Task: estimate the r²SCAN and r²SCAN+rVV10 result for Bi10Ca2O17 in P1.
Answer: optical dielectric constant 5.40, ionic dielectric constant 29.1, optical refractive index 2.32, birefringence 0.206, below-bandgap Fresnel reflectance 0.159 and electronic polarizability αe 68.7 Å³ per formula unit

Q: What does HSE06 give for samarium oxide in Ia-3?
A: The optical dielectric constant is 3.68, the optical refractive index is 1.92, the birefringence is 0.000, the below-bandgap Fresnel reflectance is 0.099 and the electronic polarizability αe is 9.21 Å³ per formula unit.

Task: estimate the HSE06 result for CrFeMgO4 in Imma.
Answer: optical dielectric constant 4.16, optical refractive index 2.04, birefringence 0.016, below-bandgap Fresnel reflectance 0.117 and electronic polarizability αe 9.09 Å³ per formula unit

Task: estimate the r2SCAN result for P4PdSi3 in I-42m.
Answer: optical dielectric constant 16.5, ionic dielectric constant 3.58, optical refractive index 4.06, birefringence 0.189, below-bandgap Fresnel reflectance 0.366 and electronic polarizability αe 29.2 Å³ per formula unit

Task: estimate the r²SCAN and HSE06 result for KRuF6 in R-3m (remark: has imaginary modes).
Answer: optical dielectric constant 2.31, optical refractive index 1.52, birefringence 0.029, below-bandgap Fresnel reflectance 0.043, electronic polarizability αe 8.66 Å³ per formula unit and ωLO,max 712 1/cm

Q: What does r²SCAN and r²SCAN+rVV10 give for AsFS5 in P1?
A: The optical dielectric constant is 5.39, the ionic dielectric constant is 0.87, the optical refractive index is 2.32, the birefringence is 0.547, the below-bandgap Fresnel reflectance is 0.158 and the electronic polarizability αe is 22.6 Å³ per formula unit.

Task: estimate the r²SCAN and r²SCAN+rVV10 result for HfP2S6 in R3.
Answer: optical dielectric constant 5.85, ionic dielectric constant 3.07, optical refractive index 2.42, birefringence 0.467, below-bandgap Fresnel reflectance 0.172 and electronic polarizability αe 30.9 Å³ per formula unit

Q: What does HSE06 give for ZrVO4 in P2/c?
A: The optical dielectric constant is 5.53, the optical refractive index is 2.35, the birefringence is 0.160, the below-bandgap Fresnel reflectance is 0.163 and the electronic polarizability αe is 8.98 Å³ per formula unit.

Q: What does HSE06 give for Na4O5W in P-1?
A: The optical dielectric constant is 3.06, the optical refractive index is 1.75, the birefringence is 0.080, the below-bandgap Fresnel reflectance is 0.074 and the electronic polarizability αe is 11.5 Å³ per formula unit.

Task: estimate the HSE06 result for Ca4PNSe in Cmcm.
Answer: optical dielectric constant 6.07, optical refractive index 2.46, birefringence 0.075, below-bandgap Fresnel reflectance 0.179 and electronic polarizability αe 23.9 Å³ per formula unit

Task: estimate the r2SCAN result for thulium oxysulfide in P-3m1.
Answer: optical dielectric constant 4.72, ionic dielectric constant 8.12, optical refractive index 2.17, birefringence 0.013, below-bandgap Fresnel reflectance 0.137 and electronic polarizability αe 10.2 Å³ per formula unit

Q: What does r²SCAN and HSE06 give for Ba(O2)3 in C2/c?
A: The optical dielectric constant is 3.57, the ionic dielectric constant is 5.60, the optical refractive index is 1.89, the birefringence is 0.380, the below-bandgap Fresnel reflectance is 0.095 and the electronic polarizability αe is 12.5 Å³ per formula unit.

Q: What does r2SCAN give for PbFCl-type PrOCl in P4/nmm?
A: The optical dielectric constant is 4.06, the ionic dielectric constant is 9.33, the optical refractive index is 2.01, the birefringence is 0.062, the below-bandgap Fresnel reflectance is 0.113 and the electronic polarizability αe is 6.91 Å³ per formula unit.

Task: estimate the HSE06 result for Ag4Cu3F10 in I4/mmm.
Answer: optical dielectric constant 2.84, optical refractive index 1.68, birefringence 0.031, below-bandgap Fresnel reflectance 0.065 and electronic polarizability αe 19.7 Å³ per formula unit

Task: estimate the HSE06 result for As3Ca3La in P2_13.
Answer: optical dielectric constant 9.74, optical refractive index 3.12, birefringence 0.000, below-bandgap Fresnel reflectance 0.265 and electronic polarizability αe 32.4 Å³ per formula unit

Q: What does HSE06 give for CaFe2O4-type BaDy2O4?
A: The optical dielectric constant is 3.85, the optical refractive index is 1.96, the birefringence is 0.029, the below-bandgap Fresnel reflectance is 0.106 and the electronic polarizability αe is 12.7 Å³ per formula unit.